Calculations on the gas-phase dissociation SnMe3(OMe)⁻ → SnMe3⁻ + OCH3 with ωB97M-V//ωB97X-D3(BJ) (remark: not checked against measurements; the ion is at best metastable) yield an E_diss at 0 K of 1.56 eV.
Calculations on a C atom (bonded to 3 H and C, and to Ru of the surface) of intact adsorbed acetylacetone (enol) on bare RuAl(110) (coverage 1.00 per nm²) with PBEsol ΔSCF on r2SCAN+rVV10 geometries (remark: its lab check passed, but had no case like this) yield a C 1s binding energy (referenced to the Fermi level, calibrated to one measured line) of 285.03 eV.
Calculations on an O atom (bonded to 1 In, 1 Ga and 1 Zn at 1.85 to 2.08 Å) in non-crystalline InGaZnO4 formed by cooling at 270 kelvin per picosecond (defect-free, quenched sample 3) with HSE06 on r2SCAN geometries (remark: such values missed their lab check; a learned potential made the glass) yield a C_Q(¹⁷O) of 4.56 MHz.
Calculations on the reaction Si-N + H2S → Si-SH + H-N of one molecule with one Si-N bond in hydrogenated amorphous silicon nitride (a-SiN:H, 20 at.% H, Si44N62H26 supercell) (at one 1.75 Å bond picked as typical, with the attacked Si bonded to 4 N, and the leaving N to 3 Si at angles of 112° and 124° to the bond) with r2SCAN+rVV10 (remark: barely checked against measurements; the glass is a bond-switching model; other bonds change too; probably about 0.2 eV too low, to judge by coupled cluster on molecules; the attacked bond doesn't fully break) yield an E_TS (vs. free gas + empty glass) of 5.93 eV and an activation energy relative to the molecule's lowest-energy state next to the bond of 5.12 eV.